Simulation summary

With r2SCAN+rVV10, we obtain for RuO4 adsorbed on a full inhibitor layer of butyl(dimethylamino)dimethylsilane (bound by SiMe2(nBu)(NMe2) → SiC8H20N* + ½ H2; 1.3 per nm²) on bare Cu(111) (1.48 nm² cell) a shortest distance from the molecule's O to the surface's Cu of 1.97 Å, a height of the precursor's Ru above the undisturbed layer's top heavy atom of -2.2 Å and a net Bader charge of the adsorbed molecule of -2.14 e.